First-principles data

Q: What does r²SCAN give for Ca₂Mg₂SiGe in Imma?
A: The ΔH_mix relative to CaMgGe (P4/nmm) and CaMgSi (P4/nmm) is -0.057 meV atom⁻¹.